Within r²SCAN+D4, a chlorine atom occupying a fluorine lattice site (site 1 of 3) in monoclinic Au2 F8 Mg1 [C2/m, no. 12] (1 out of 24) (remark: doubtful: it includes the strain energy of another functional's geometry) is found to have a substitution energy of 1.71 eV.